First-principles data

La<sub>4</sub>Ni<sub>5</sub>Cu<sub>2</sub> [P2/m] | DFT (r2SCAN) (remark: metallic, and in good metals electrons carry most of the heat) | κ<sub>el</sub> at 300 K from the Wiedemann–Franz relation: 15 W/m·K | K/μ: 3.18 | longitudinal sound velocity v<sub>L</sub>: 3.67 km/s | transverse sound velocity: 1.73 km/s | average sound velocity: 1.95 km/s | θ<sub>D</sub>: 214 K | minimum lattice thermal conductivity κ<sub>min</sub>: 0.54 W/m·K
Pd<sub>5</sub>CdAs [P4/mmm] | DFT (r2SCAN) (remark: metallic, and in good metals electrons carry most of the heat) | κ<sub>el</sub> at 300 K from the Wiedemann–Franz relation: 86 W/m·K | K/μ: 2.98 | longitudinal sound velocity v<sub>L</sub>: 4.59 km/s | transverse sound velocity: 2.21 km/s | average sound velocity: 2.48 km/s | θ<sub>D</sub>: 293 K | minimum lattice thermal conductivity κ<sub>min</sub>: 0.78 W/m·K
Nd<sub>3</sub>Pt<sub>2</sub> [R-3] | DFT (r2SCAN) (remark: metallic, and in good metals electrons carry most of the heat) | κ<sub>el</sub> at 300 K from the Wiedemann–Franz relation: 3.5 W/m·K | K/μ: 5.60 | longitudinal sound velocity v<sub>L</sub>: 2.95 km/s | transverse sound velocity: 1.12 km/s | average sound velocity: 1.27 km/s | θ<sub>D</sub>: 127 K | minimum lattice thermal conductivity κ<sub>min</sub>: 0.33 W/m·K
Zr<sub>5</sub>In<sub>3</sub>B [P6<sub>3</sub>/mcm] | DFT (r2SCAN) (remark: metallic, and in good metals electrons carry most of the heat) | electronic thermal conductivity at 300 K from the Wiedemann–Franz law (PBEsol): 10 W/m·K | K/μ: 1.55 | longitudinal sound velocity v<sub>L</sub>: 5.12 km/s | transverse sound velocity: 3.01 km/s | average sound velocity: 3.34 km/s | θ<sub>D</sub>: 362 K | minimum lattice thermal conductivity κ<sub>min</sub>: 0.82 W/m·K
HfRh<sub>6</sub>Ga [P4/mmm] | DFT (r2SCAN) (remark: metallic, and in good metals electrons carry most of the heat) | κ<sub>el</sub> at 300 K from the Wiedemann–Franz relation: 29 W/m·K | K/μ: 2.43 | longitudinal sound velocity v<sub>L</sub>: 5.45 km/s | transverse sound velocity: 2.81 km/s | average sound velocity: 3.14 km/s | θ<sub>D</sub>: 384 K | minimum lattice thermal conductivity κ<sub>min</sub>: 1.0 W/m·K
YZrB4 [Immm] | DFT (r2SCAN) (remark: metallic, and in good metals electrons carry most of the heat) | κ<sub>el</sub> at 300 K from the Wiedemann–Franz relation: 77 W/m·K | K/μ: 1.02 | longitudinal sound velocity v<sub>L</sub>: 9.20 km/s | transverse sound velocity: 6.00 km/s | average sound velocity: 6.58 km/s | θ<sub>D</sub>: 877 K | minimum lattice thermal conductivity κ<sub>min</sub>: 2.4 W/m·K
Sc3Si5 [Fdd2] | DFT (r2SCAN) (remark: metallic, and in good metals electrons carry most of the heat) | κ<sub>el</sub> at 300 K from the Wiedemann–Franz relation: 20 W/m·K | K/μ: 1.35 | longitudinal sound velocity v<sub>L</sub>: 7.52 km/s | transverse sound velocity: 4.59 km/s | average sound velocity: 5.07 km/s | θ<sub>D</sub>: 587 K | minimum lattice thermal conductivity κ<sub>min</sub>: 1.4 W/m·K
MgPd<sub>2</sub>Zn [P4/mmm] | DFT (r2SCAN) (remark: metallic, and in good metals electrons carry most of the heat) | κ<sub>el</sub> at 300 K from the Wiedemann–Franz relation: 180 W/m·K | K/μ: 2.40 | longitudinal sound velocity v<sub>L</sub>: 4.82 km/s | transverse sound velocity: 2.49 km/s | average sound velocity: 2.79 km/s | θ<sub>D</sub>: 338 K | minimum lattice thermal conductivity κ<sub>min</sub>: 0.91 W/m·K
Hf2ZrN2 [R-3m] | DFT (r2SCAN) (remark: metallic, and in good metals electrons carry most of the heat) | κ<sub>el</sub> at 300 K from the Wiedemann–Franz relation: 22 W/m·K | K/μ: 1.51 | longitudinal sound velocity v<sub>L</sub>: 6.02 km/s | transverse sound velocity: 3.57 km/s | average sound velocity: 3.95 km/s | θ<sub>D</sub>: 487 K | minimum lattice thermal conductivity κ<sub>min</sub>: 1.3 W/m·K
Ta<sub>4</sub>Nb<sub>3</sub>Mo [P4/mmm] | DFT (r2SCAN) (remark: metallic, and in good metals electrons carry most of the heat) | κ<sub>el</sub> at 300 K from the Wiedemann–Franz relation: 41 W/m·K | K/μ: 3.96 | longitudinal sound velocity v<sub>L</sub>: 4.54 km/s | transverse sound velocity: 1.97 km/s | average sound velocity: 2.23 km/s | θ<sub>D</sub>: 255 K | minimum lattice thermal conductivity κ<sub>min</sub>: 0.70 W/m·K
Al<sub>3</sub>Si [Pm-3m] | DFT (r2SCAN) (remark: metallic, and in good metals electrons carry most of the heat) | κ<sub>el</sub> at 300 K from the Wiedemann–Franz relation: 150 W/m·K | K/μ: 3.92 | longitudinal sound velocity v<sub>L</sub>: 6.34 km/s | transverse sound velocity: 2.77 km/s | average sound velocity: 3.12 km/s | θ<sub>D</sub>: 375 K | minimum lattice thermal conductivity κ<sub>min</sub>: 1.1 W/m·K
PdCuSb<sub>2</sub> [P-3m1] | DFT (r2SCAN) (remark: metallic, and in good metals electrons carry most of the heat) | κ<sub>el</sub> at 300 K from the Wiedemann–Franz relation: 56 W/m·K | K/μ: 3.43 | longitudinal sound velocity v<sub>L</sub>: 4.00 km/s | transverse sound velocity: 1.83 km/s | average sound velocity: 2.06 km/s | θ<sub>D</sub>: 226 K | minimum lattice thermal conductivity κ<sub>min</sub>: 0.58 W/m·K